Computed values

Task: estimate the r²SCAN result for Tl3AsO4 [#173].
Answer: rms displacement along one axis at 298 K (Tl) 0.162 Å, rms displacement along one axis at 298 K (As) 0.130 Å and rms displacement along one axis at 298 K (O) 0.166 Å

Q: What does r²SCAN give for SiPN3 [#4]?
A: The rms displacement along one axis at 298 K (Si) is 0.053 Å, the rms displacement along one axis at 298 K (P) is 0.050 Å and the rms displacement along one axis at 298 K (N) is 0.066 Å.

Q: What does r2SCAN+U give for Bi2MnTiO6 [R3]?
A: The rms displacement along one axis at 298 K (Bi) is 0.093 Å, the rms displacement along one axis at 298 K (Mn) is 0.090 Å, the rms displacement along one axis at 298 K (Ti) is 0.080 Å and the rms displacement along one axis at 298 K (O) is 0.099 Å.

Q: What does r²SCAN give for ScAgP2O7 [#5]?
A: The rms displacement along one axis at 298 K (Ag) is 0.162 Å, the rms displacement along one axis at 298 K (Sc) is 0.071 Å, the rms displacement along one axis at 298 K (P) is 0.069 Å and the rms displacement along one axis at 298 K (O) is 0.096 Å.

Task: estimate the r2SCAN+rVV10 result for SnAg2Te3 [#36].
Answer: rms displacement along one axis at 298 K (Ag) 0.204 Å, rms displacement along one axis at 298 K (Sn) 0.132 Å and rms displacement along one axis at 298 K (Te) 0.154 Å

Task: estimate the r2SCAN+rVV10 result for Al2Mg3Se6 [#146].
Answer: rms displacement along one axis at 298 K (Mg) 0.125 Å, rms displacement along one axis at 298 K (Al) 0.110 Å and rms displacement along one axis at 298 K (Se) 0.116 Å

Q: What does r2SCAN+rVV10 give for Cu2MnSnTe2Se2 [C2]?
A: The rms displacement along one axis at 298 K (Cu) is 0.141 Å, the rms displacement along one axis at 298 K (Mn) is 0.126 Å, the rms displacement along one axis at 298 K (Sn) is 0.110 Å, the rms displacement along one axis at 298 K (Te) is 0.113 Å and the rms displacement along one axis at 298 K (Se) is 0.114 Å.

Task: estimate the r²SCAN result for ZnSe [#160].
Answer: rms displacement along one axis at 298 K (Zn) 0.113 Å and rms displacement along one axis at 298 K (Se) 0.098 Å

Task: estimate the r²SCAN result for Ta3P6TeO24 [#146].
Answer: rms displacement along one axis at 298 K (Ta) 0.076 Å, rms displacement along one axis at 298 K (P) 0.085 Å, rms displacement along one axis at 298 K (Te) 0.085 Å and rms displacement along one axis at 298 K (O) 0.128 Å

Q: What does r2SCAN+U give for MnPO4·H2O [#15]?
A: The rms displacement along one axis at 298 K (Mn) is 0.073 Å, the rms displacement along one axis at 298 K (H) is 0.159 Å, the rms displacement along one axis at 298 K (P) is 0.070 Å and the rms displacement along one axis at 298 K (O) is 0.095 Å.

Q: What does r2SCAN+U give for V3NbO8 [#8]?
A: The rms displacement along one axis at 298 K (Nb) is 0.059 Å, the rms displacement along one axis at 298 K (V) is 0.064 Å and the rms displacement along one axis at 298 K (O) is 0.084 Å.

Q: What does r²SCAN give for AlAg2BSe4 [#82]?
A: The rms displacement along one axis at 298 K (Ag) is 0.168 Å, the rms displacement along one axis at 298 K (Al) is 0.103 Å, the rms displacement along one axis at 298 K (B) is 0.101 Å and the rms displacement along one axis at 298 K (Se) is 0.111 Å.